First-principles data

1. amorphous InGaZnO4 of low density (4.75 g/cm³), O atom (neighbours Ga at 1.84 Å (which has 3 O), In at 2.14 Å (5 O), In at 2.17 Å (5 O); 2.83 Å from the defect) at interstitial H (charge -1; as H on metal; nearest metals Ga at 1.6 Å, Zn at 2.1 Å, Ga at 3.2 Å, Zn at 3.4 Å and In at 3.7 Å): HSE06 on r²SCAN geometries (remark: such values missed their lab check; a learned potential made the glass; usually not the lowest form at this charge; the sign means little, as η is near 1) ¹⁷O C_Q 4.48 MHz, asymmetry parameter of the nuclear quadrupole interaction 0.80